With rev-vdW-DF2, we obtain for (CH3)3CNH2 on NH-precovered Rh(111) (7.9 NH/nm²) (surface cell area 1.01 nm²) a longest carbon-carbon bond length in the adsorbate of 1.54 Å and a length of the C–N bond in the adsorbed state of 1.48 Å. Calculations on Al(EtCp)I2 adsorbed on Al/Co-terminated CoAl(110) with rev-vdW-DF2 (remark: a bond is so stretched that an adsorbate may be little more than its pieces; some starts fell apart, so it may be short-lived) yield a longest carbon-carbon bond length in the adsorbate of 1.53 Å, a length of the Al–C bond in the adsorbed state of 2.15 Å and a length of the Al–I bond in the adsorbed state of 2.54 Å.